Computed values

HSE06+D3 gives SrI2 [R-3m] an a-axis length of 4.801 Å and a length of lattice vector c of 42.66 Å.

r²SCAN+rVV10 predicts that ordered Ta0.5Nb0.5WSe4 [P3m1] has an a-axis length of 3.378 Å and a length of lattice vector c of 26.05 Å.

hybrid DFT (HSE06) predicts that a selenium-for-tellurium substitution (next to 2 Hg and 2 Zn) in ordered Cd0.25Hg0.25Zn0.5Te [P-4m2] (6.25% Se) has an a-axis length of 4.465 Å, a length of lattice vector c of 12.70 Å, a ⟨d_NN⟩ (dopant site, 4-fold coordination) of 2.620 Å and a change in cell volume per atom of -1.220 %.

DFT (r2SCAN) predicts that Se substituting for Sb in Al8PAs6Sb [Pmm2] (1 in 4) has an a-axis length of 8.059 Å, a cell length b of 8.065 Å, a length of lattice vector c of 5.686 Å, a ⟨d_NN⟩ (dopant site, 4-fold coordination) of 2.551 Å and a change in cell volume per atom of -0.956 %.

DFT (r2SCAN) gives ScHfIrCu [F-43m] an a-axis length of 6.471 Å, a crystal density of 11.74 g/cc, an average nearest-neighbor distance ⟨d_NN⟩ of 2.802 Å and a shortest nearest-neighbor distance of 2.802 Å.

DFT (PBEsol) gives TbRu2P2 [I4/mmm] an a-axis length of 4.005 Å, a length of lattice vector c of 9.487 Å, a crystal density of 9.231 g/cc, an average nearest-neighbor distance ⟨d_NN⟩ of 2.478 Å and a shortest nearest-neighbor distance of 2.331 Å.

DFT (r2SCAN) gives ZrRuNiIn [F-43m] an a-axis length of 6.382 Å, a crystal density of 9.348 g/cc, an average nearest-neighbor distance ⟨d_NN⟩ of 2.763 Å and a shortest nearest-neighbor distance of 2.763 Å.

DFT (r2SCAN) predicts that a scandium-for-copper substitution in CaCu2O3 [Pmmn] (6.25% Sc) has an a-axis length of 4.092 Å, a cell length b of 10.17 Å, a length of lattice vector c of 3.505 Å, a ⟨d_NN⟩ (dopant site, 4-fold coordination) of 2.060 Å and a change in cell volume per atom of -0.059 %.

DFT (r2SCAN) predicts that a nickel-for-germanium substitution in iron digermanide [I4/mcm] (1 in 16) has an a-axis length of 5.908 Å, a length of lattice vector c of 4.860 Å, a ⟨d_NN⟩ (dopant site, 15-fold coordination) of 2.837 Å and a change in cell volume per atom of -1.617 %.

hybrid DFT (HSE06) gives a bromine-for-chlorine substitution (site 1 of 2) in Cs2NbOCl5 [I4mm] (1 in 20) an a-axis length of 7.285 Å, a length of lattice vector c of 10.97 Å, a mean separation between the doped site and its nearest neighbour (NN) of 2.852 Å and a change in cell volume per atom of 1.144 %.

DFT (r2SCAN) predicts that SrPdP [I41md] has an a-axis length of 4.245 Å and a length of lattice vector c of 14.43 Å.

DFT (r2SCAN) gives a sodium-for-calcium substitution in SrCaAg3 [Cmcm] (1 in 6) an a-axis length of 4.058 Å, a cell length b of 27.94 Å, a length of lattice vector c of 4.691 Å, a ⟨d_NN⟩ (dopant site, 7-fold coordination) of 3.176 Å and a change in cell volume per atom of -0.602 %.

DFT (r2SCAN) predicts that Ba2Sr2Ca3 [R-3m] has an a-axis length of 6.682 Å and a length of lattice vector c of 28.47 Å.

DFT (r2SCAN) gives Mg6ZnIn2 [P-62m] an a-axis length of 8.099 Å and a length of lattice vector c of 3.397 Å.

DFT (PBEsol) predicts that a slab cut parallel to the (100) plane of BaYb2NiO5 (about 7 Å thick) has an a-axis length of 5.616 Å, a cell length b of 11.08 Å, an average nearest-neighbor distance ⟨d_NN⟩ of 2.110 Å and a separation of the outermost nuclei along the surface normal of 6.226 Å.

DFT (r2SCAN) gives Ge substituting for In (site 1 of 2) in ScInO3 [R3] (1 in 8) an a-axis length of 5.459 Å, a length of lattice vector c of 14.53 Å, a ⟨d_NN⟩ (dopant site, 6-fold coordination) of 1.964 Å and a change in cell volume per atom of -3.025 %.